Calculated properties

r2SCAN meta-GGA gives a-Y$_{2}$O$_{3}$/a-SiO$_{2}$ interface with a nearby oxygen vacancy (5.6 Å into the amorphous SiO2 from interface 1, at a site bonded to 2 Si) (remark: one site in one model; a metastable level in HSE06; includes a wider rearrangement of the stack; an unsure charge correction; the same calculation in HSE06 missed its lab check) a thermodynamic transition level ε(+2/+1) relative to the valence band maximum of amorphous Y$_{2}$O$_{3}$ of 1.91 eV.